Calculated properties

DFT (LDA) run on HfTaSi4 (Pmma), (100) surface, 5.4 Å film finished: average distance from each atom to its closest neighbor = 2.492 Å, film thickness (nucleus to nucleus) = 3.852 Å, shortest interatomic distance = 2.339 Å